First-principles data

[PBE] HfTiCo3GeSi3 (Pm) (remark: doubtful: the cell and its end members may not have kept one structure): ΔE_mix vs. Amm2 Ti2Co3GeSi3 and Amm2 Hf2Co3GeSi3 = 1.827 meV per atom